Formula  Symmetry  System  Theory  Remark  Result
tetragonal ordered Cs0.5Rb0.5CaSb  P4mm, #99  -  PBEsol  doubtful  mh* (harmonic average over directions) 0.959 m0
Sr3V2O8  R-3m  +3% biaxial strain in the (0001) plane, other dimensions held  HSE06  doubtful  mh* (harmonic average over directions) 2.301 m0
rhombohedral Sn7S5SeTe  R3m, #160  -  r2SCAN  doubtful: the gap is so narrow that the bands may be inverted  mh* (harmonic average over directions) 0.224 m0
Ca4Cd2As2BiSb  Cm  on the lattice of Ca4Mg2As2BiSb  PBEsol+D3  -  mh* (harmonic average over directions) 0.238 m0
orthorhombic Ca3SnF2  Cmcm, #63  at 1 GPa  SG4  doubtful  mh* (harmonic average over directions) 1.715 m0
Al4As3Sb  R3m  +2% uniaxial strain along [0001]  N12  -  mh* (harmonic average over directions) 0.252 m0; ΔE vs. the undeformed cell 3.247 meV per atom; uniaxial stress (+ tensile, − compressive) 2.410 GPa
monoclinic C30H18  C2/c, #15  -  rVV10  -  mh* (harmonic average over directions) 1.630 m0
tetragonal ordered ZnS0.5Te0.5  I-42d, #122  -  r2SCAN  -  mh* (harmonic average over directions) 0.359 m0
monoclinic C6H12  P2_1/c, #14  at 1 GPa  r2SCAN+D3(BJ)  doubtful  mh* (harmonic average over directions) 2.082 m0
Rb3Nb2S11  C2/c  on the lattice of K3Nb2S11  r2SCAN  doubtful  mh* (harmonic average over directions) 8.363 m0
monoclinic Se2S  P2_1, #4  at 2 GPa  r2SCAN+D3(BJ)  -  mh* (harmonic average over directions) 0.794 m0
tetragonal Zr2Pd2InAs  I-42d, #122  -  mBEEF  -  mh* (harmonic average over directions) 0.649 m0
fcc Rn  -  -  TASK  doubtful  mh* (harmonic average over directions) 2.010 m0
rhombohedral ordered Ge0.5Sn0.5S0.5Te0.5  R3m, #160  -  PBEsol  doubtful: the gap is so narrow that the bands may be inverted  mh* (harmonic average over directions) 0.194 m0
triclinic C22H10Cl4N2  P-1, #2  at 1 GPa  PBEsol+D3(BJ)  doubtful  mh* (harmonic average over directions) 2.074 m0
rhombohedral CaS2C2O6Br6  R-3, #148  -  rev-vdW-DF2  doubtful  mh* (harmonic average over directions) 1.882 m0
ordered Sb2S0.5Se0.5Te2  -  2D form, uniaxial ε = -2% along the shortest lattice translation  PBEsol  -  mh* (harmonic average over directions) 0.271 m0; ΔE vs. the undeformed cell 2.250 meV per atom; uniaxial membrane stress (negative in compression) -1.224 N/m
BaMgAsO4F  C2/c  -  mBJ  doubtful  mh* (harmonic average over directions) 3.211 m0
monoclinic Ba2Mg2Sb3  C2/m, #12  -  r2SCAN  -  mh* (harmonic average over directions) 0.443 m0
monoclinic ordered Mg0.5Hg0.5S  C2/c, #15  -  r2SCAN  -  mh* (harmonic average over directions) 0.796 m0; G_Hill 13.85 GPa; VRH Young's modulus 36.03 GPa; Poisson's ratio (Hill) 0.301; vL (polycrystal) 2.995 km s⁻¹
triclinic C18H16Cl2N4Pd  P-1, #2  -  r2SCAN+D3(BJ)  doubtful  mh* (harmonic average over directions) 6.714 m0
tetragonal zircon BiVO4  -  under biaxial strain of +1.6% in the (100) plane  PBEsol  -  mh* (harmonic average over directions) 0.824 m0; ΔE vs. the undeformed cell 5.733 meV per atom; mean in-plane normal stress in the tension-positive convention 4.142 GPa
monoclinic C4H14Br2CoN2O6  P2_1/c, #14  lattice parameters set to C4H14Cl2CoN2O6 values  HISS  -  mh* (harmonic average over directions) 1.931 m0; highest spin magnetic moment among all atomic sites 2.710 μ_B
C2Cl4N3Sb  Cmcm  -  r2SCAN  doubtful  mh* (harmonic average over directions) 2.308 m0
tetragonal Li4OBr2  I4/mmm, #139  biaxially strained by +2% in the (110) plane, cell otherwise fixed  LDA  doubtful  mh* (harmonic average over directions) 2.197 m0
orthorhombic RbLi2BrCl2  Immm, #71  uniaxially strained by +1.6% along [010], zero transverse strain  PBEsol  doubtful  mh* (harmonic average over directions) 1.435 m0
monoclinic C6H3Cl3  C2/c, #15  at 2 GPa  r2SCAN+rVV10  -  mh* (harmonic average over directions) 1.490 m0
monoclinic CdBr3  C2, #5  -  PBEsol  -  mh* (harmonic average over directions) 1.930 m0
monoclinic GeH3BCl5PSn  P2_1/m, #11  at 1 GPa  HSE06+D3(BJ)  doubtful  mh* (harmonic average over directions) 2.298 m0
Cs2KHSe2O8  C2/m  -  PBEsol  doubtful  mh* (harmonic average over directions) 5.162 m0
trigonal SrZrSeO6  P312, #149  -  r2SCAN  -  mh* (harmonic average over directions) 4.762 m0
monoclinic Ag2CdS2  P2_1/c, #14  -  PBEsol  doubtful: the gap is so narrow that the bands may be inverted  mh* (harmonic average over directions) 0.201 m0